Calculated properties

crystal  symmetry  case  method  remark  result
m-HfO$_2$  -  Y$_{Hf}$, q = 0, S = 1/2, approximately C1 symmetry  DD-PBE0 on HSE06 geometries  a lower, rearranged state exists  net spin on all the Hf atoms -0.04 electrons; net spin on all the O atoms 1.04 electrons; net spin on all the Y atoms -0.01 electrons
ZrHfO$_4$  Pc  N$_{i}$, polar orthorhombic phase, alternating Hf/Zr (001) layers, charge state -2, S = 1/2, approximately C1 symmetry  PBEsol on HSE06 geometries  this charge is never the stable one  net spin on all the Hf atoms 0.07 electrons; net spin on all the N atoms 0.57 electrons; net spin on all the O atoms 0.35 electrons; net spin on all the Zr atoms 0.01 electrons